Task: estimate the r2SCAN+U+rVV10 result for MnO2 in I4/m.
Answer: elastic shear modulus 44 GPa and E 120 GPa

Q: What does r²SCAN give for PrPt3Cu2 in P6/mmm?
A: The elastic shear modulus is 73 GPa and the E is 192 GPa.

Q: What does r2SCAN+rVV10 give for tetragonal InCu3Te4 in I-42m?
A: The elastic shear modulus is 13 GPa and the E is 37 GPa.

Q: What does r2SCAN+rVV10 give for TiGe2O6 in C2/c?
A: The elastic shear modulus is 54 GPa and the E is 138 GPa.